At the transition-state theory on r2SCAN+rVV10 level, the reaction Ge2H6(g) → Ge2H5* + H* (dissociative adsorption) at neighbouring atoms of two dimers in one row (bare Si and bare Si) on otherwise H-covered Si(001)-2×1 (2.36 nm² cell) (remark: this method missed its lab check on barriers; the saddle may be that of another motion) shows a log10 of the rate constant in s⁻¹ from the adsorbed state at 800 °C of 11.6 and a log10 of the rate constant in s⁻¹ from the adsorbed state at 1000 °C of 11.6.